According to HSE06, Al on Si's site with added H near the interface of nitrided SiO2 on the polar faces of 4H-SiC (interface 1 of nitrided SiO2 on Si-face 4H-SiC (0001), 5.8 Å into the 4H-SiC) (remark: one site in one model; this method missed its lab check) has a thermodynamic transition level ε(+1/0) relative to the 4H-SiC valence band maximum of 0.10 eV and a thermodynamic transition level ε(0/-2) relative to the 4H-SiC valence band maximum of 2.66 eV.
According to r²SCAN, the Al2O3/4H-SiC(0001) interface with one nearby C atom replaced by Si (Al2O3/4H-SiC(000-1) (C face) interface 2, site in the 4H-SiC 3.2 Å from the interface, 4 Si neighbours) (remark: one site in one model; one charge is only metastable; the same calculation in HSE06 missed its lab check) has a thermodynamic transition level ε(+2/+1) relative to the 4H-SiC valence band maximum of -0.22 eV.